DFT results

SrCa₂Te₃ (strontium calcium telluride) (space group No. 164) by GGA-PBEsol → optical extinction coefficient at a wavelength of 193 nm 2.417